DFT results

With anisotropic Eliashberg theory in r2SCAN, we obtain for orthorhombic Ba3GaGe3 in Imm2 a superconducting temperature by anisotropic Eliashberg theory in r2SCAN of 2.3 K.
Calculations on DyAuIn2 in Cmcm with anisotropic Eliashberg theory in r2SCAN yield a superconducting temperature by anisotropic Eliashberg theory in r2SCAN of 0.3 K.
Calculations on hexagonal Ge3Ti5 in P63/mcm with anisotropic Eliashberg theory in r2SCAN yield a superconducting temperature by anisotropic Eliashberg theory in r2SCAN of 0.0 K.
Calculations on tetragonal Nb3Te2 in I4/mmm with anisotropic Eliashberg theory in r2SCAN yield a superconducting temperature by anisotropic Eliashberg theory in r2SCAN of 1.6 K.
With anisotropic Eliashberg theory in r2SCAN, we obtain for tetragonal N4Zr5 in I4/m a superconducting temperature by anisotropic Eliashberg theory in r2SCAN of 13.2 K.
With anisotropic Eliashberg theory in r2SCAN, we obtain for hexagonal BaCd4Y in P6/mmm a superconducting temperature by anisotropic Eliashberg theory in r2SCAN of 0.8 K.
With anisotropic Eliashberg theory in r2SCAN, we obtain for tetragonal HfW7 in P4/mmm a superconducting temperature by anisotropic Eliashberg theory in r2SCAN of 0.0 K.
Calculations on ZrIn3 in I4/mmm with anisotropic Eliashberg theory in r2SCAN yield a superconducting temperature by anisotropic Eliashberg theory in r2SCAN of 0.0 K.
With anisotropic Eliashberg theory in r2SCAN, we obtain for orthorhombic GeTa in Pnma a superconducting temperature by anisotropic Eliashberg theory in r2SCAN of 10.0 K.
With anisotropic Eliashberg theory in r2SCAN, we obtain for Pr4Ge2I3 in P-3m1 a superconducting temperature by anisotropic Eliashberg theory in r2SCAN of 0.0 K.
Calculations on rhombohedral AsTeTh2 in R-3m with anisotropic Eliashberg theory in r2SCAN yield a superconducting temperature by anisotropic Eliashberg theory in r2SCAN of 0.4 K.
Calculations on trigonal Sn2Te3 in P-3m1 with anisotropic Eliashberg theory in r2SCAN yield a superconducting temperature by anisotropic Eliashberg theory in r2SCAN of 2.3 K.
With anisotropic Eliashberg theory in r2SCAN, we obtain for hexagonal GaGeSr in P63/mmc a superconducting temperature by anisotropic Eliashberg theory in r2SCAN of 3.7 K.
In experiments on CoTa2 (I4/mcm), the superconducting temperature is 0.82 K (C16). With anisotropic Eliashberg theory in r2SCAN, we obtain for tetragonal CoTa2 in I4/mcm a superconducting temperature by anisotropic Eliashberg theory in r2SCAN of 1.7 K.
With anisotropic Eliashberg theory in r2SCAN, we obtain for cubic TaW in Fd-3m a superconducting temperature by anisotropic Eliashberg theory in r2SCAN of 0.3 K.
Calculations on monoclinic C2Nb2V in C2/m with anisotropic Eliashberg theory in r2SCAN yield a superconducting temperature by anisotropic Eliashberg theory in r2SCAN of 0.3 K.